1. amorphous Ga-Zn oxide (Ga:Zn = 1:2), Ga atom (with a share of the trapped electrons; neighbours O at 1.89, 1.90 and 1.97 Å; nearest metal Zn at 2.47 Å; 3.17 Å from the defect) at interstitial H (charge -1; as a hydroxyl; nearest metals Zn at 2.5 Å, Ga at 2.5 Å, Zn at 2.6 Å, Zn at 2.7 Å and Zn at 3.0 Å): r2SCAN ΔSCF (remark: not checked against measurements; a learned potential made the glass; metals trap two of the electrons, and in HSE06 such forms are almost never as stable as charge +1; includes a lasting rearrangement of the glass; without the cell's charged background, about 0.2 eV higher per unit of positive charge) Ga 2p XPS binding energy shift vs. the mean over Ga atoms in the defect-free film -0.71 eV
2. Ar at the Σ17 (530)[001] symmetric tilt grain boundary in bcc Mo, substituting on the most compressed Mo site, one solute atom per 0.87 nm²: DFT-r2SCAN (remark: this method missed its lab check) solute binding energy relative to a substitutional site in bulk Mo, negative if bound -1.25 eV